Ti$_4$CN$_3$ [Cmmm], (100) biaxial strain, ε = -1%; GGA-PBE; density of states within about 0.2 eV of the Fermi level: 0.360 states/eV per atom; energy relative to the unstrained cell: 3.738 meV/atom; mean in-plane stress, positive in tension: -6.131 GPa